* cubic OsAl (Pm-3m, No. 221), freestanding NW (wire axis ∥ [111], D = 0.81 nm), 20 atoms per repeat, as Al10Os10: RPBE on rescaled r2SCAN geometries (remark: not checked against measurements; partly reconstructed from the ideal cut) energy per atom relative to the bulk crystal at 0 K 1.001 eV per atom, excess energy per unit nominal surface area at 0 K 2.36 J m-2
* orthorhombic ZrSi2 (Cmcm, No. 63), isolated 1.73 nm thick (010) slab, 11 atomic layers, both faces Si-terminated and cut 2.14 Å above the next Zr layer: r2SCAN meta-GGA (remark: not checked against measurements) excess energy with respect to bulk at 0 K with diamond-cubic silicon as the reference for surplus atoms 0.255 eV per atom, nominal-area surface energy γ (0 K, excess atoms at the chemical potential of bulk Si in the diamond structure) 2.12 J m-2
* cubic Ir (Fm-3m, No. 225), isolated 3.95 nm thick (110) slab, 29 atomic layers: PBEsol on rescaled r2SCAN geometries (remark: not checked against measurements) energy per atom relative to the bulk crystal at 0 K 0.150 eV per atom, excess energy per unit nominal surface area at 0 K 3.35 J m-2
* Ni (Fm-3m), free-standing 1.4 nm thick (111) film, 7 atomic layers: RPBE on rescaled PBEsol geometries (remark: not checked against measurements) energy per atom relative to the bulk crystal at 0 K 0.164 eV per atom, excess energy per unit nominal surface area at 0 K 1.68 J m-2
* hexagonal Ti (P6_3/mmc, No. 194), isolated 1.11 nm thick (10-11) slab, 10 atomic layers, both faces Ti-terminated and cut 0.37 Å above the next layer: r2SCAN meta-GGA (remark: not checked against measurements; magnetic here, unlike the bulk, perhaps spuriously) energy per atom relative to the bulk crystal at 0 K 0.381 eV per atom, excess energy per unit nominal surface area at 0 K 1.97 J m-2
* cubic Nb3Al (Pm-3n, No. 223), isolated 0.98 nm thick (100) slab, 7 atomic layers, both faces Al/Nb-terminated: PBEsol on rescaled r2SCAN geometries (remark: not checked against measurements) energy per atom relative to the bulk crystal at 0 K (excess atoms referenced to Al metal) 0.467 eV per atom, nominal-area surface energy γ (0 K, excess atoms at the chemical potential of bulk Al metal) 2.11 J m-2
* Ru2Al3 (I4/mmm), free-standing 1.34 nm diameter [100] nanowire, 32 atoms per repeat, as Al19Ru13: PBEsol on rescaled r2SCAN geometries (remark: not checked against measurements) energy per atom relative to the bulk crystal at 0 K (excess atoms referenced to Ru metal) 0.618 eV per atom, nominal-area surface energy γ (0 K, excess atoms at the chemical potential of bulk Ru metal) 2.46 J m-2
* hexagonal TaSi2 (P6_222, No. 180), freestanding NW (wire axis ∥ [10-10], D = 0.45 nm), 9 atoms per repeat, as Ta3Si6: RPBE on rescaled r2SCAN geometries (remark: not checked against measurements; partly reconstructed from the ideal cut) energy per atom relative to the bulk crystal at 0 K 1.551 eV per atom, excess energy per unit nominal surface area at 0 K 1.89 J m-2
* cubic Al2Sc (Fd-3m, No. 227), isolated 1.96 nm thick (111) slab, 17 atomic layers, both faces Al-terminated and cut 1.64 Å above the next Sc layer: r2SCAN meta-GGA (remark: not checked against measurements) energy per atom relative to the bulk crystal at 0 K (excess atoms referenced to Al metal) 0.112 eV per atom, nominal-area surface energy γ (0 K, excess atoms at the chemical potential of bulk Al metal) 0.98 J m-2
* TaN (Fm-3m), free-standing 0.74 nm diameter [100] nanowire, 18 atoms per repeat, as Ta9N9: PBEsol on rescaled r2SCAN geometries (remark: not checked against measurements) energy per atom relative to the bulk crystal at 0 K 0.669 eV per atom, excess energy per unit nominal surface area at 0 K 1.90 J m-2
* orthorhombic HfSi2 (Cmcm, No. 63), freestanding NW (wire axis ∥ [100], D = 1.48 nm), 39 atoms per repeat, as Hf13Si26: PBEsol on rescaled r2SCAN geometries (remark: not checked against measurements; partly reconstructed from the ideal cut) energy per atom relative to the bulk crystal at 0 K 0.527 eV per atom, excess energy per unit nominal surface area at 0 K 1.96 J m-2
* cubic HfN (Fm-3m, No. 225), isolated 0.23 nm thick (100) slab, 1 atomic layer: r2SCAN meta-GGA (remark: not checked against measurements; magnetic here, unlike the bulk, perhaps spuriously) energy per atom relative to the bulk crystal at 0 K 1.205 eV per atom, excess energy per unit nominal surface area at 0 K 1.90 J m-2
* trigonal Pd2Al3 (P-3m1, No. 164), isolated 0.52 nm thick (0001) slab, 5 atomic layers, both faces Al-terminated and cut 1.02 Å above the next Pd layer: RPBE on rescaled r2SCAN geometries (remark: not checked against measurements) energy per atom relative to the bulk crystal at 0 K 0.494 eV per atom, excess energy per unit nominal surface area at 0 K 1.25 J m-2
* cubic ScAl (Pm-3m, No. 221), isolated 1.07 nm thick (111) slab, 11 atomic layers, both faces Al-terminated: r2SCAN meta-GGA (remark: not checked against measurements) energy per atom relative to the bulk crystal at 0 K (excess atoms referenced to Al metal) 0.353 eV per atom, nominal-area surface energy γ (0 K, excess atoms at the chemical potential of bulk Al metal) 1.58 J m-2
* cubic RuSi (Pm-3m, No. 221), freestanding NW (wire axis ∥ [111], D = 0.87 nm), 24 atoms per repeat, as Ru12Si12: r2SCAN meta-GGA (remark: not checked against measurements) energy per atom relative to the bulk crystal at 0 K 0.785 eV per atom, excess energy per unit nominal surface area at 0 K 2.20 J m-2
* hexagonal Co (P6_3/mmc, No. 194), isolated 2.98 nm thick (10-10) slab, 28 atomic layers, both faces Co-terminated and cut 0.71 Å above the next layer: DFT (PBEsol) (remark: not checked against measurements) energy per atom relative to the bulk crystal at 0 K 0.116 eV per atom, excess energy per unit nominal surface area at 0 K 2.69 J m-2
* tetragonal Al3Hf (I4/mmm, No. 139), isolated 0.66 nm thick (001) slab, D022 structure, 3 atomic layers, both faces Al-terminated: RPBE on rescaled r2SCAN geometries (remark: not checked against measurements) energy per atom relative to the bulk crystal at 0 K (excess atoms referenced to Al metal) 0.364 eV per atom, nominal-area surface energy γ (0 K, excess atoms at the chemical potential of bulk Al metal) 1.11 J m-2
* Cu3Al (Pmmn), free-standing 0.84 nm thick (100) film, with the a axis shorter than b, 4 atomic layers: RPBE on rescaled r2SCAN geometries (remark: not checked against measurements) energy per atom relative to the bulk crystal at 0 K 0.208 eV per atom, excess energy per unit nominal surface area at 0 K 1.11 J m-2
* NbAs (I41md), free-standing 1.65 nm diameter [100] nanowire, 42 atoms per repeat, as Nb21As21: RPBE on rescaled r2SCAN geometries (remark: not checked against measurements; partly reconstructed from the ideal cut) energy per atom relative to the bulk crystal at 0 K 0.447 eV per atom, excess energy per unit nominal surface area at 0 K 1.64 J m-2
* hexagonal Re (P6_3/mmc, No. 194), freestanding NW (wire axis ∥ [0001], D = 1 nm), 24 atoms per repeat: r2SCAN meta-GGA (remark: not checked against measurements) energy per atom relative to the bulk crystal at 0 K 1.227 eV per atom, excess energy per unit nominal surface area at 0 K 3.36 J m-2